When the Ga_{Al}–N_{O} pair in α-alumina (lowest formation energy configuration for each q) is calculated with DD-r2SCAN (remark: the spin is unsure; not checked against measurements), the lowest principal value of the elastic dipole (positive if it expands the crystal) (charge +1, Fermi level at the valence band top) is 3.6 eV, the middle principal value of the elastic dipole (positive if it expands the crystal) (charge +1, Fermi level at the valence band top) is 12.4 eV and the highest principal value of the elastic dipole (positive if it expands the crystal) (charge +1, Fermi level at the valence band top) is 15.3 eV.

When the Al_{Si}–V_{O} pair in sinoite (disilicon dinitride oxide) (lowest formation energy configuration for each q) is calculated with DD-r2SCAN (remark: not checked against measurements), the lowest principal value of the elastic dipole (positive if it expands the crystal) (charge +1, Fermi level at the valence band top) is -1.1 eV, the middle principal value of the elastic dipole (positive if it expands the crystal) (charge +1, Fermi level at the valence band top) is 9.8 eV and the highest principal value of the elastic dipole (positive if it expands the crystal) (charge +1, Fermi level at the valence band top) is 12.0 eV.